Simulation summary

According to r2SCAN+rVV10//rev-vdW-DF2, the CH3 adlayer on the N-terminated ε-TaN(10-11) surface (1.12 nm² cell) (remark: not checked against measurements; at best metastable in rev-vdW-DF2; a forced packing, past saturation) has a mean adsorption energy per adsorbate at 14.3 per nm² (negative values mean binding) of -0.80 eV. At the r2SCAN+rVV10 level, In-substituted wurtzite Al0.83Sc0.17N (8.33% cation-site substitution) (stress-free, one quasi-random Al36Sc8In4N48 cell) (remark: this method missed its lab check) shows a thickness-extensional coupling factor squared, k_t² of 10.8 %. At the r2SCAN+rVV10 level, 1,3-diisopropylimidazol-2-ylidene adsorbed on clean (111) facet of Cu (1.48 nm² cell) shows a shortest distance from the molecule's C to the surface's Cu of 2.00 angstrom and a Bader charge of the adsorbate of 0.12 e. At the rev-vdW-DF2 level, surface decomposition of SiHBr2* to SiHBr* + Br* on the Si termination of tetragonal-phase MoSi2(112) (remark: not checked against measurements) shows a reaction energy at infinite separation of the adsorbed species of -0.43 eV. At the RPBE on rescaled PBEsol geometries level, a substrate-free layer, 0.73 nm thick, parallel to the (111) plane of cubic AlCo [Pm-3m] (9 atomic layers, both faces Al-terminated) shows a g(EF), electronic density of states per atom at the Fermi level of 0.528 states/(eV atom). At the r2SCAN+rVV10 on rescaled r2SCAN geometries level, the O interstitial (O_i) in cubic Nb [Im-3m] (under 1 bar of O2, if no compound forms) (remark: the same calculation in r2SCAN missed its lab check on heats of solution; beyond the dilute limit, so only a formal value) shows a log₁₀ solubility of O (O/host atomic ratio) at 100 °C of 55.7, a log₁₀ solubility of O (O/host atomic ratio) at 400 °C of 29.0 and a log₁₀ solubility of O (O/host atomic ratio) at 800 °C of 16.7. According to r2SCAN+rVV10, H2S on Mo(110) precovered with 0.5 ML O in threefold hollow sites, (2×1) cell (coverage 0.89 per nm², intact) (remark: at best metastable, as a reacted form is lower in r2SCAN+rVV10) has a Bader charge on the adsorbate (net, positive for electron loss) of 0.12 e and an adsorption-induced work function change of -0.59 eV. At the HSE06 level, Mg on Al's site next to interstitial H in alpha-Al2O3 [R-3c] (charge +2, spin 1, about C1 symmetry, nucleus: Al with 6 O at 1.83 to 2.00 Å, 3.26 Å from the atom with the most spin) (remark: the isotropic part lacks core polarization) shows an isotropic hyperfine parameter a for ²⁷Al of -12.9 MHz and a ²⁷Al dipolar hyperfine coupling b (A∥ = a_iso + 2b) of 0.60 MHz. According to r2SCAN+rVV10, the reaction PH3(g) → PH2* + H* (dissociative adsorption; PH2 goes to the Al atom and H to the As atom) at two bonded surface atoms (bare Al and bare As) on clean (110)-oriented AlAs surface (1.36 nm² cell) has a d(P–Al) at the TS (bond formed) of 2.38 angstrom, a d(H–As) at the TS (bond formed) of 1.74 angstrom, a R(P-H) in the transition-state geometry, bond broken of 1.84 angstrom and a lower bound on ν‡ (imaginary mode, absolute value) of 843 1/cm. According to optB88-vdW//rev-vdW-DF2, tetragonal Ti3P [P42/n] (remark: not checked against measurements) has a harmonic formation enthalpy at 298 K relative to solid Ti and black P of -0.857 eV atom⁻¹. At the ωB97M-V/C-PCM//B3LYP-D4 level, F⁻ attack on a WO2(OH)-OWO2OH cluster representing WO3 with W–O bond rupture in aqueous medium (3 further explicit waters, etchant at 1 mol/L, a path on which the metal first binds the new group) (remark: this method missed its lab check; the metal has fewer neighbors than in many solids, so may react far more easily than its film; the metal may hold too few waters; ωB97M-V's barriers on metals are below measured ones; forms with a further bridge, which can be much lower, were left out) shows a Gibbs free energy barrier at 25 °C (largest rise from the reactants or any preceding minimum) of 48.9 kJ/mol and a decadic logarithm of the Eyring–Polanyi rate per bond in s⁻¹ at 25 °C with etchant at 1 mol dm⁻³ of 4.2. According to rev-vdW-DF2, atomic Si on Ru(10-15) has a nearest surface Ru distance from adsorbate Si of 2.42 angstrom. According to r2SCAN, interstitial F in amorphous In-Ga-Zn-O with an In:Ga:Zn atomic ratio of 5:1:6 (charge -1, as a fluoride ion, with F bonded to In at 2.09 Å, Zn at 2.09 Å) (remark: a learned potential made the glass) has a highest harmonic wavenumber of the defect with the host atoms frozen of 432 1/cm and a Bader charge of that F of -0.80 e. According to DD-PBE0, a single N-for-O substitution in an amorphous oxide with cation composition In:Ga:Zn = 1:3:2 (at an O site originally bonded to Ga at 1.84 Å, Zn at 1.98 Å, Ga at 2.01 Å, Zn at 2.16 Å) (remark: a learned potential made the glass; not checked against measurements, and a related check on crystals missed; one site in one model) has an E_CBM - E(+/-) of 1.51 eV and an E(+/-) - E_VBM of 2.47 eV. At the B3LYP-D4/C-PCM level, the seventh intermediate in the aqueous cleavage of the Si-N bond of Si(NH2)2F-NHSiH3 (a cluster model of silicon nitride) by H2O2 (keeping its O-O bond) (3 further explicit waters, etchant at 1 mol/L, associative path; at this point: adduct) shows a Si-N bond distance (bond to the leaving group) of 1.991 angstrom. According to RPBE, NiAl [Pm-3m] (in biaxial tension in (100), equal strains in the plane, free along its normal) has a mean in-plane Cauchy stress at a biaxial strain of 0.8% of 1.25 GPa, a mean in-plane Cauchy stress at a biaxial strain of 2% of 3.26 GPa, a mean in-plane Cauchy stress at a biaxial strain of 4% of 6.58 GPa and a mean in-plane Cauchy stress at a biaxial strain of 6% of 9.77 GPa. According to CCSD(T)//ωB97X-D3(BJ), the addition reaction MoO2I2 + NH3 → Mo(NH2O)(OH)I2 in the gas phase (remark: not checked against measurements) has a ΔH of reaction at 298 K of 217.1 kJ/mol. According to transition-state theory on optB88-vdW//r2SCAN+rVV10, MoF6 adsorbed on Cu2O(100) with 5.6 bridging OH per nm² (a model of copper's native oxide) (1.43 nm² cell, gas at 10 Pa) (remark: not checked against measurements; a structure isn't fully relaxed; an electron probably moves on adsorption; the adsorbed molecule is an ion) has a log10 of the equilibrium fractional coverage by the intact molecule at 250 °C, ignoring reactions of 0.0. According to PBEsol, an ordered alloy with Fe on 1 of 8 Al sites in AlN [P63mc] (wurtzite structure, neutral Al7FeN8 cell of symmetry P3m1, in tension along [0001], other stresses relaxed) (remark: not checked against measurements; earlier instabilities weren't tested) has a tensile σ_ideal (first true-stress peak) of 40.1 GPa, a critical engineering strain εc at peak tensile stress of 16.6 % and an ideal tensile strength change (σ_alloy − σ_host)/σ_host of -2.4 %. According to HISS, interstitial H in amorphous In-Ga-Zn oxide (In:Ga:Zn = 3:1:1) (168-atom sample no. 5) (remark: a learned potential made the glass; the activation energy is too high, to judge by measurements; the highest saddle's energy is only estimated) has an Em (long-range, from the deepest site), q = +1 of 1.41 eV. At the r2SCAN+rVV10 level, Cr-substituted wurtzite AlN (50% cation-site substitution) (stress-free, one quasi-random Al24Cr24N48 cell) (remark: an electronic state is unsure) shows a cell volume per cation of 21.22 Å³, a ratio of lattice constants c/a of 1.411, a mean dimensionless internal parameter, u of 0.4209 and a total magnetization of the cell, spin only, initialized ferromagnetically of 72 Bohr magnetons. According to DD-r2SCAN, the H interstitial (H_i) in hexagonal La2O3 [P-3m1] (net spin 1 μB at charge 0 and 0 μB at charge -1, in a metastable form at charge 0) (remark: one charge is never the lowest (negative U); the host also self-traps holes; such values missed their lab check) has a vertical photoluminescence energy for hole capture at charge -1 of 1.00 eV and a vertical optical ionization energy, hole to the valence band, initial charge state 0 of 3.55 eV. According to HSE06, a Sb-for-Ga substitution (Sb_Ga) in wurtzite GaN (charge +1, spin 1/2, about C3v symmetry, nucleus: Ga with 4 N at 1.93 to 1.97 Å, 5.16 Å from the atom with the most spin, mean of 3 alike) (remark: the isotropic part lacks core polarization) has an A_iso(⁶⁹Ga) of 1.87 MHz and an anisotropic part (A∥ − a_iso)/2 of the ⁶⁹Ga hyperfine interaction of 2.34 MHz. According to scalar-relativistic r2SCAN, a free pair of neutral iron and iridium atoms (lowest electronic state found, spin-unrestricted) has a ⟨S²⟩ value at R = 0.7 Å of 3.82, a ⟨S²⟩ value at R = 0.8 Å of 3.81, a ⟨S²⟩ value at R = 0.9 Å of 3.82, a ⟨S²⟩ value at R = 1 Å of 3.83, a ⟨S²⟩ value at R = 1.1 Å of 0.75 and a ⟨S²⟩ value at R = 1.2 Å of 0.75. At the r2SCAN+rVV10 level, the band of the O-H stretch of hydrogen-bonded OH bonded to Si (2 modes per cell) at the reacting site before the step Hf-O-H* + SiCl4 → Hf-O-SiCl3* + HCl (earlier: HfCl4 binds at O-H and loses Cl as HCl, then H2O replaces the grafted group's Cl with OH, releasing HCl (three times)) on α-cristobalite SiO2(101) with 4.9 single silanols per nm² (1.6 nm² cell) (remark: such values missed their lab check in r2SCAN+rVV10; rough for a hydrogen-bonded group) shows a fundamental frequency in the Morse oscillator model of 3072 1/cm. According to RPBE//rev-vdW-DF2, SiI3 adsorbed on Si-terminated PtSi(011) (axes b < a < c) (remark: the same calculation in rev-vdW-DF2 missed its lab check; a pose with a barely broken bond is lower; some starts fell apart, so it may be short-lived) has a formation energy w.r.t. HI(g) + SiH4(g) + H2(g) of -2.35 eV. At the r2SCAN+rVV10 level, the reaction Si-F + HCl → Si-Cl + HF of one molecule with one Si-F bond in amorphous silicon oxyfluoride (SiOF) whose F atomic fraction is 7% (represented by Si36F8O68) (at one 1.58 Å bond picked for a low transition state, with the attacked Si bonded to F at 1.58, O at 1.61, O at 1.61 and O at 1.61 Å, and the leaving F to 1 Si, before the molecule comes) (remark: the glass is a bond-switching model) shows a Bader charge on the attacked Si atom of 3.28 e and an AIM charge on the departing fluorine atom of -0.84 e. At the optB88-vdW//rev-vdW-DF2 level, the CH3CN adsorbate on the Ni/Si-terminated NiSi(111) facet (remark: the same calculation in rev-vdW-DF2 missed its lab check) shows an E_ads (negative if bound) of -1.83 eV and a formation energy w.r.t. CH4(g) + NH3(g) + H2(g) of 1.47 eV. At the HSE06 level, a Cu-for-Hf substitution (Cu_Hf) in monoclinic ZrHfO4 [P21] (an ordered alloy) (remark: less sure for a partly filled d or f shell; the carriers may be the host's own; a charge may not be stable; the host's gap may be too narrow; this method missed its lab check) shows an E(3+/+) - E_VBM of 0.68 eV and an E_CBM - E(3+/+) of 5.07 eV. At the r2SCAN level, layered hexagonal (held flat) Ga0.75Sc0.25N with Al on 50% of the cation sites (stress-free, one quasi-random Al24Sc12Ga12N48 cell) (remark: not checked against measurements) shows an energy relative to the wurtzite phase of 183.2 meV per formula unit. According to HSE06, a La-for-Hf substitution next to an O monovacancy (La_Hf–V_O) in monoclinic HfO2 [P21/c] (charge -2, spin 1/2, on the O site with 3 Hf at a mean 2.08 Å, about C1 symmetry, nucleus: O with 3 Hf at 2.05 to 2.10 Å, 3.7 Å from the atom with the most spin) has an a_iso(¹⁷O) of -20.8 MHz, a ¹⁷O dipolar hyperfine coupling T (A∥ = a_iso + 2T) of -3.91 MHz, a CQ(¹⁷O) of 1.06 MHz, an EFG asymmetry (Vxx − Vyy)/Vzz of 0.33, an atomic spin population (Voronoi partitioning) of 0.057 electrons and a local s-channel spin population (PAW-sphere projection) of 0.002 electrons. At the PBEsol level, tetragonal Au2Y [I4/mmm] shows a cell parameter a of 3.6807 angstrom and a unit-cell edge length c of 8.9443 angstrom. Experiment gives it a = 3.691, c = 8.959 Å (MoSi2 type).